Computed values

formula, space group, system, functional, "n-type Schottky barrier height with Ag(001) (r2SCAN+rVV10, HSE06 band edges) [eV]", "hole SBH on Ag(001) (r2SCAN+rVV10, HSE06 edges) [eV]"
Ca3Hf2O7, "Cmc21, no. 36", "partner: Ag(001), face: (1 0 0)", r2SCAN+rVV10 with HSE06's edges, 3.08, 3.09